Computed values

1. MgGeO2 in Cm: rev-vdW-DF2 mean distance d_avg of the 3 nearest atoms from the Mg site 2.072 angstrom